With Boltzmann equation in the hybrid HSE06, we obtain for delafossite cuprous aluminate in R-3m (temperature: 300) a mean lattice thermal conductivity in HSE06 at 300 K of 60.7 W/(m K), a lattice thermal conductivity in its worst direction at 300 K by the Boltzmann equation in HSE06 of 53.08 W/(m K), a ratio of the best direction's lattice thermal conductivity to the worst's at 300 K by the Boltzmann equation in HSE06 of 1.43, a mean width of the phonons, as a share of their frequency, at 300 K by the Boltzmann equation in HSE06 of 0.86 % and a share of the lattice thermal conductivity that is tunnelling between modes at 300 K by the Boltzmann equation in HSE06 of 0.24 %. In experiments on it, the thermal conductivity is 3.5 W/(m K) (delafossite, 298 K). With Boltzmann equation in the hybrid HSE06, we obtain for Cu2Ta4O11 in C2/c (temperature: 300) a mean lattice thermal conductivity in HSE06 at 300 K of 2.69 W/(m K), a mean width of the phonons, as a share of their frequency, in HSE06 at 300 K of 2.9 % and a share of the lattice thermal conductivity that is tunnelling between modes at 300 K by the Boltzmann equation in HSE06 of 24.54 %.